crystal, space group, functional, magnetic moment per atom [μB per atom]
RbLa2CuSe4, Cmcm, r2SCAN, 0.0
CaNiO3, "R-3, no. 148", r2SCAN, 0.0
Hf2Nb3Ag, "P4/mmm, no. 123", r2SCAN, 0.0
CaLuPd, "P-62m, no. 189", PBE, 0.0
Tl2MgBr2Cl2, "I4/mmm, no. 139", r2SCAN+rVV10, 0.0
NaSiC2, "P-3m1, no. 164", r2SCAN, 0.0
Zr2CHF, P3m1, r2SCAN+rVV10, 0.0
MgRh2Tl, Fm-3m, r2SCAN, 0.0
Na3WN3, Cc, r2SCAN, 0.0
K3SrNiGe, P4/nmm, r2SCAN, 0.0
orthorhombic magnesium silicon nitride, "Pna21, no. 33", r2SCAN+rVV10, 0.0
PbSnO3 (lead metastannate), "R3c, no. 161", r2SCAN, 0.0
stannite copper zinc germanium sulfide, "I-42m, no. 121", HSE06, 0.0
TaO2F (tantalum dioxyfluoride), "Cc, no. 9", r2SCAN+rVV10, 0.0
LiYTl2, "Fm-3m, no. 225", r2SCAN, 0.0
CdZn4Se5, I-4m2, r2SCAN, 0.0